First-principles data

At the DFT (r2SCAN) level, AlFe4W (F-43m) shows a number of 5d electrons per tungsten atom in filled states of 5.1, an occupied W 5d band center relative to the Fermi level of -2.94 eV, a number of 3d electrons per iron atom in filled states of 6.8, an occupied Fe 3d band center relative to the Fermi level of -2.71 eV, a number of 3p electrons per aluminum atom in filled states of 2.7 and an occupied Al 3p band center relative to the Fermi level of -3.92 eV. At the DFT (r2SCAN) level, TiCdO3 (Pmc21) shows a number of 4d electrons per cadmium atom in filled states of 9.9, an occupied Cd 4d band center relative to the valence band maximum of -6.43 eV, a number of 3d electrons per titanium atom in filled states of 2.0, an occupied Ti 3d band center relative to the valence band maximum of -3.16 eV, a number of 2p electrons per oxygen atom in filled states of 5.0 and an occupied O 2p band center relative to the valence band maximum of -2.20 eV. According to DFT (r2SCAN), Ti3NbIn (Cmcm) has a number of 5p electrons per indium atom in filled states of 2.6 and an occupied In 5p band center relative to the Fermi level of -2.69 eV. According to DFT (r2SCAN), YCa2SbO6 (R-3) has a number of 2p electrons per oxygen atom in filled states of 5.1 and an occupied O 2p band center relative to the valence band maximum of -1.53 eV. At the DFT (r2SCAN) level, AgSnAsS4 (Imma) shows a number of 4d electrons per silver atom in filled states of 9.8, an occupied Ag 4d band center relative to the valence band maximum of -3.31 eV, a number of 5s electrons per tin atom in filled states of 1.2, an occupied Sn 5s band center relative to the valence band maximum of -8.42 eV, a number of 5p electrons per tin atom in filled states of 1.9 and a number of 4s electrons per arsenic atom in filled states of 2.0. At the DFT (r2SCAN) level, Ru3HfSc2Si3 (Amm2) shows a number of 3p electrons per silicon atom in filled states of 2.9 and an occupied Si 3p band center relative to the Fermi level of -3.52 eV. According to r2SCAN+rVV10, In7GaP8 (F-43m) has a number of 3p electrons per phosphorus atom in filled states of 3.8 and an occupied P 3p band center relative to the valence band maximum of -2.63 eV. According to DFT (r2SCAN), Sn3As2P (I4/mmm) has a number of 5s electrons per tin atom in filled states of 1.6, an occupied Sn 5s band center relative to the Fermi level of -6.85 eV, a number of 5p electrons per tin atom in filled states of 2.1, a number of 4s electrons per arsenic atom in filled states of 1.7, an occupied As 4s band center relative to the Fermi level of -10.88 eV and a number of 4p electrons per arsenic atom in filled states of 3.6. At the r2SCAN+rVV10 level, Bi2Se (P-3m1) shows a number of 6s electrons per bismuth atom in filled states of 1.9, an occupied Bi 6s band center relative to the Fermi level of -10.41 eV, a number of 6p electrons per bismuth atom in filled states of 2.8, an occupied Bi 6p band center relative to the Fermi level of -2.54 eV, a number of 4p electrons per selenium atom in filled states of 4.6 and an occupied Se 4p band center relative to the Fermi level of -2.42 eV. According to r2SCAN+rVV10, C8H30N4O24Sc2 (P-1) has a number of 2p electrons per carbon atom in filled states of 2.8, an occupied C 2p band center relative to the valence band maximum of -4.95 eV, a number of 2p electrons per oxygen atom in filled states of 4.7 and an occupied O 2p band center relative to the valence band maximum of -3.37 eV. According to r2SCAN+rVV10, AmCs2Br5 (Pnma) has a number of 5p electrons per cesium atom in filled states of 6.0, an occupied Cs 5p band center relative to the valence band maximum of -7.56 eV, a number of 6d electrons per americium atom in filled states of 1.9, a number of 5f electrons per americium atom in filled states of 6.3, an occupied Am 5f band center relative to the valence band maximum of -0.84 eV and a number of 4p electrons per bromine atom in filled states of 5.5. According to r2SCAN+U, NiBiSr2O6 (I4/m) has a number of 6s electrons per bismuth atom in filled states of 1.0, an occupied Bi 6s band center relative to the valence band maximum of -9.40 eV, a number of 6p electrons per bismuth atom in filled states of 1.1, an occupied Bi 6p band center relative to the valence band maximum of -4.57 eV, a number of 3d electrons per nickel atom in filled states of 8.0 and an occupied Ni 3d band center relative to the valence band maximum of -3.65 eV. At the DFT (r2SCAN) level, RhLiNa2H4 (Cmcm) shows a number of 4d electrons per rhodium atom in filled states of 8.7, an occupied Rh 4d band center relative to the valence band maximum of -1.39 eV, a number of 1s electrons per hydrogen atom in filled states of 1.3 and an occupied H 1s band center relative to the valence band maximum of -3.69 eV. At the DFT (r2SCAN) level, SnAlCr6 (R-3) shows a number of 3d electrons per chromium atom in filled states of 5.0, an occupied Cr 3d band center relative to the Fermi level of -2.36 eV, a number of 3p electrons per aluminum atom in filled states of 2.7, an occupied Al 3p band center relative to the Fermi level of -3.07 eV, a number of 5s electrons per tin atom in filled states of 1.3 and an occupied Sn 5s band center relative to the Fermi level of -8.78 eV. According to DFT (r2SCAN), Pd2ScLa (R-3m) has a number of 5d electrons per lanthanum atom in filled states of 2.2, an occupied La 5d band center relative to the Fermi level of -2.02 eV, a number of 4f electrons per lanthanum atom in filled states of 0.2, an occupied La 4f band center relative to the Fermi level of -2.08 eV, a number of 3d electrons per scandium atom in filled states of 1.6 and an occupied Sc 3d band center relative to the Fermi level of -2.17 eV. At the DFT (r2SCAN) level, Sn3FeY (Amm2) shows a number of 5p electrons per tin atom in filled states of 2.7 and an occupied Sn 5p band center relative to the Fermi level of -2.85 eV. According to DFT (r2SCAN), Sc6WO12 (R-3) has a number of 3d electrons per scandium atom in filled states of 1.2, an occupied Sc 3d band center relative to the valence band maximum of -2.38 eV, a number of 5d electrons per tungsten atom in filled states of 3.0, an occupied W 5d band center relative to the valence band maximum of -4.36 eV, a number of 2p electrons per oxygen atom in filled states of 4.9 and an occupied O 2p band center relative to the valence band maximum of -1.99 eV. At the DFT (r2SCAN) level, TlCdN3O6 (R3) shows a number of 6s electrons per thallium atom in filled states of 2.0, an occupied Tl 6s band center relative to the valence band maximum of -3.23 eV, a number of 6p electrons per thallium atom in filled states of 0.5, an occupied Tl 6p band center relative to the valence band maximum of -5.16 eV, a number of 4d electrons per cadmium atom in filled states of 10 and an occupied Cd 4d band center relative to the valence band maximum of -6.88 eV. At the r2SCAN+rVV10 level, C12H14N2O6S (C2/c) shows a number of 2p electrons per nitrogen atom in filled states of 3.4, an occupied N 2p band center relative to the valence band maximum of -5.91 eV, a number of 3p electrons per sulfur atom in filled states of 1.5 and an occupied S 3p band center relative to the valence band maximum of -8.07 eV. According to DFT (r2SCAN), Au5Ag4Mn (P4/mmm) has a number of 3d electrons per manganese atom in filled states of 5.5, an occupied Mn 3d band center relative to the Fermi level of -3.54 eV, a number of 4d electrons per silver atom in filled states of 9.9, an occupied Ag 4d band center relative to the Fermi level of -4.67 eV, a number of 5d electrons per gold atom in filled states of 9.8 and an occupied Au 5d band center relative to the Fermi level of -4.44 eV. At the r2SCAN+rVV10 level, Be2Cs2AsP (Cm) shows a number of 5p electrons per cesium atom in filled states of 5.9, an occupied Cs 5p band center relative to the valence band maximum of -9.17 eV, a number of 4s electrons per arsenic atom in filled states of 1.4, an occupied As 4s band center relative to the valence band maximum of -9.72 eV, a number of 4p electrons per arsenic atom in filled states of 4.0 and an occupied As 4p band center relative to the valence band maximum of -1.69 eV. At the DFT (r2SCAN) level, In2Pd4LaBa (P-6m2) shows a number of 4d electrons per palladium atom in filled states of 9.4, an occupied Pd 4d band center relative to the Fermi level of -2.98 eV, a number of 5s electrons per indium atom in filled states of 1.3, an occupied In 5s band center relative to the Fermi level of -5.89 eV, a number of 5p electrons per indium atom in filled states of 2.1 and an occupied In 5p band center relative to the Fermi level of -2.54 eV. At the DFT (r2SCAN) level, ScKHBP2O9 (P-1) shows a number of 2p electrons per boron atom in filled states of 1.1, an occupied B 2p band center relative to the valence band maximum of -6.42 eV, a number of 3p electrons per phosphorus atom in filled states of 1.1, an occupied P 3p band center relative to the valence band maximum of -5.05 eV, a number of 2p electrons per oxygen atom in filled states of 5.0 and an occupied O 2p band center relative to the valence band maximum of -2.79 eV. At the r2SCAN+rVV10 level, C3H10NO5P (P21/c) shows a number of 2p electrons per carbon atom in filled states of 2.6, an occupied C 2p band center relative to the valence band maximum of -4.80 eV, a number of 1s electrons per hydrogen atom in filled states of 0.6, an occupied H 1s band center relative to the valence band maximum of -5.51 eV, a number of 3p electrons per phosphorus atom in filled states of 1.7 and an occupied P 3p band center relative to the valence band maximum of -4.64 eV. According to DFT (r2SCAN), ThLa2S5 (Pnma) has a number of 5d electrons per lanthanum atom in filled states of 1.7, a number of 4f electrons per lanthanum atom in filled states of 0.2, an occupied La 4f band center relative to the valence band maximum of -1.54 eV, a number of 6d electrons per thorium atom in filled states of 2.3, a number of 5f electrons per thorium atom in filled states of 0.7 and an occupied Th 5f band center relative to the valence band maximum of -1.46 eV. At the DFT (r2SCAN) level, Pt3Pd3Fe2 (Pmmm) shows a number of 3d electrons per iron atom in filled states of 6.3, an occupied Fe 3d band center relative to the Fermi level of -4.18 eV, a number of 4d electrons per palladium atom in filled states of 9.3, an occupied Pd 4d band center relative to the Fermi level of -3.23 eV, a number of 5d electrons per platinum atom in filled states of 9.0 and an occupied Pt 5d band center relative to the Fermi level of -3.45 eV. At the r2SCAN+rVV10 level, Cs2Ag2TiSe4 (C222) shows a number of 5p electrons per cesium atom in filled states of 6.0, an occupied Cs 5p band center relative to the valence band maximum of -8.51 eV, a number of 4d electrons per silver atom in filled states of 9.8, an occupied Ag 4d band center relative to the valence band maximum of -3.67 eV, a number of 3d electrons per titanium atom in filled states of 2.8 and an occupied Ti 3d band center relative to the valence band maximum of -2.18 eV. According to DFT (r2SCAN), CoMo4Ta5 (P4/mmm) has a number of 5d electrons per tantalum atom in filled states of 3.9, an occupied Ta 5d band center relative to the Fermi level of -2.26 eV, a number of 4d electrons per molybdenum atom in filled states of 5.3, an occupied Mo 4d band center relative to the Fermi level of -2.10 eV, a number of 3d electrons per cobalt atom in filled states of 7.7 and an occupied Co 3d band center relative to the Fermi level of -2.63 eV. According to DFT (r2SCAN), BiY6As3S2 (C2/m) has a number of 4d electrons per yttrium atom in filled states of 2.0, a number of 6s electrons per bismuth atom in filled states of 1.5, an occupied Bi 6s band center relative to the Fermi level of -11.37 eV, a number of 6p electrons per bismuth atom in filled states of 3.8, an occupied Bi 6p band center relative to the Fermi level of -2.69 eV and a number of 4s electrons per arsenic atom in filled states of 1.5. At the r2SCAN+rVV10 level, La8Sb5Se (I-4) shows a number of 5p electrons per antimony atom in filled states of 3.6, an occupied Sb 5p band center relative to the Fermi level of -2.54 eV, a number of 4p electrons per selenium atom in filled states of 4.4 and an occupied Se 4p band center relative to the Fermi level of -4.28 eV. According to DFT (r2SCAN), SnCuIrZr (F-43m) has a number of 4d electrons per zirconium atom in filled states of 3.2, an occupied Zr 4d band center relative to the valence band maximum of -2.77 eV, a number of 5d electrons per iridium atom in filled states of 8.1, an occupied Ir 5d band center relative to the valence band maximum of -2.97 eV, a number of 3d electrons per copper atom in filled states of 9.8 and an occupied Cu 3d band center relative to the valence band maximum of -3.21 eV. At the DFT (r2SCAN) level, Pt2RuZr (P4/mmm) shows a number of 4d electrons per zirconium atom in filled states of 3.0, an occupied Zr 4d band center relative to the Fermi level of -3.17 eV, a number of 4d electrons per ruthenium atom in filled states of 7.4, an occupied Ru 4d band center relative to the Fermi level of -2.10 eV, a number of 5d electrons per platinum atom in filled states of 8.8 and an occupied Pt 5d band center relative to the Fermi level of -3.90 eV.